Crystal, Space group, System, lab value, Theory, Theoretical band gap [eV]
Zr6MoW3, Amm2, -, -, HSE06, 0.00
Au2SbTe(11-20) slab, R-3m, 6.1 Å film, -, HSE06, 0.00
Li4BaSb2, C2/m, -, -, PBEsol, 0.44
ScZr3Sb2P2, Cm, -, -, rev-vdW-DF2, 0.00
Ti2SnN(11-20) slab, P63/mmc, 4.7 Å film, -, HSE06, 0.00
CsAuTe2Se, C2/c, "(110) surface, 11.6 Å film", -, TPSS, 0.52
Ag2PO4, Fddd, -, -, SOGGA, 0.00
ScHfN, P3m1, -, -, HISS, 0.00
AgCuSn, F-43m, "(110) surface, 4.3 Å film", -, HSE06, 0.00
Nb5W3, P4/mmm, "(110) surface, 4.5 Å film", -, HSE06, 0.00
ordered GaAs0.5Sb0.5(110) slab, Pmn21, 8.1 Å film, "bulk GaAs0.5Sb0.5 (alloy, F-43m): band gap 0.81 eV", EV93, 0.78
Cs2RbMnO4(100) slab, Imm2, 15.7 Å film, -, HSE06, 2.83
ScRuPtSn, I-4m2, -, -, HISS, 0.00
Sc4Pt2AuAg(11-20) slab, R-3m, 9.3 Å film, -, HSE06, 0.00
CdHgAsBr, Pmma, "sheet, 1 layer", -, HISS+SOC, 2.60
BaCaLa, P4/nmm, -, -, HSE06, 0.00
Ir3CuAl4(110) slab, P4/mmm, 6.3 Å film, -, r2SCAN, 0.00
Mg5PdCu4(110) slab, P4/mmm, 6.6 Å film, -, HSE06, 0.00
BaMgAuGe2, F222, -, -, HSE06, 0.00
Sc2Pt4SiGe, Amm2, -, -, HSE06, 0.00
BiInO3, Pna21, -, -, HSEsol, 4.16
ordered Ge0.5Si2.5C(11-20) slab, P3m1, 8.4 Å film, -, HSEsol, 0.33
CoPd3Ni3, R3m, -, -, PBEsol, 0.00
Fe5Ga, Cmmm, -, -, HSE06, 0.00